compound; space group; method; remark; result
hexagonal Ba3ZnRu2O9; No. 194; DFT (r2SCAN); -; bulk modulus 121 GPa
rhombohedral Na4Ce3TbS8; No. 166; DFT (r2SCAN); -; "net moment without the 4f moments of Tb 3 μB per formula unit; magnetisation without the 4f moments of Tb 0.090 T"
Li3ErSc2Se6; C2/m; hybrid DFT (HSE06); 4f levels left out; theoretical least direct gap 2.77 eV
triclinic NaZn(OH)3·3H2O; No. 2; hybrid DFT (HSE06); -; theoretical band gap 5.63 eV
orthorhombic Sr3In8Ge3; No. 71; DFT (r2SCAN); -; "absorption of a small sphere in water (400 to 700 nm) 12 μm²/μm³; absorption of a small sphere in water (700 to 1350 nm) 3.7 μm²/μm³"
Y4Ru3Au; P4/mmm; DFT (r2SCAN); -; states at the Fermi level 0.42 per eV per atom
La3AgAl3; C2/m; DFT (r2SCAN); -; theoretical band gap 0.00 eV
tetragonal Ba4SiAs4; No. 137; r2SCAN+rVV10; -; "bulk over shear modulus 1.96; longitudinal sound speed 3.73 km/s; transverse sound speed 2.06 km/s; mean sound speed 2.29 km/s; Debye temperature 213 K; minimum lattice thermal conductivity 0.43 W/(m K)"